DFT results

We ran DD-r2SCAN on Ca on La's site next to a vacancy of O in rhombohedral LaAlO3 (R-3c) (in its lowest form at each charge) (remark: rough, as the host's stress is far from linear; the pair may not be bound; its two charges lie on unlike sites or axes; not checked against measurements) and found that its dε(0/-1)/dP, referenced to the VBM is 0 meV/GPa and its pressure dependence of the (0/-1) level depth below EC, d(EC − ET)/dP is -8 meV/GPa.